First-principles data

According to DFT-r2SCAN, BiScO₃ (bismuth scandate) (Pnma, No. 62) has a r2SCAN band gap without spin-orbit coupling of 3.38 eV. At the DFT-HSE06 level, EuIrAgH₆ (F4̄3m, No. 216) shows a theoretical Eg (direct) of 1.74 eV. According to DFT-r2SCAN, NiRhAu2 (P4mm) has a modulus of rigidity of 46.9 GPa, a modulus of elasticity in tension of 129 GPa, a Poisson ratio (ν) of 0.38, a mass per unit volume of 15.4 g/cc, a hydrostatic bulk modulus of 178 GPa and a Ranganathan–Ostoja-Starzewski anisotropy index of 0.34. At the DFT-r2SCAN level, SrCu₂Ga₅ (Immm, No. 71) shows a density of states at the Fermi level of 0.27 per eV per atom. According to DFT-r2SCAN, Pd₃CrS₄ (P4̄3m, No. 215) has a stiffness matrix element C11 of 91.2 GPa, a stiffness matrix element C12 of 34.6 GPa and a stiffness matrix element C44 of 3.8 GPa. At the DFT-r2SCAN level, MgTi2Pt3 (P4/mmm) shows an average volume of magnesium atoms by Bader partitioning of 5.2 Å^3, an average volume of titanium atoms by Bader partitioning of 9.7 Å^3 and an average volume of platinum atoms by Bader partitioning of 22.7 Å^3. According to r²SCAN+rVV10, LiPtI4 (P21/c) has a magnitude of the Pt spin magnetic moment with spin-orbit coupling of 0.39 Bohr magnetons. According to r²SCAN+U, Li₄FeW₃O₁₂ (P2, No. 3) has a magnetic moment on the iron atom of 3.43 Bohr magnetons.